According to rev-vdW-DF2, H2O on Ru(10-11) has a shortest O–Ru bond length between adsorbate and surface of 2.28 Å and an intra-adsorbate O–H bond length of 0.98 Å.